With r2SCAN, we obtain for the Cl-decorated (11-21)[1-100] symmetric tilt grain boundary in hcp Ru (1.19 at/nm² of solute) (remark: this method missed its lab check) an energy change on moving the solute from its most stable bulk Ru site to the most stable segregation site (negative if bound) of -1.13 eV.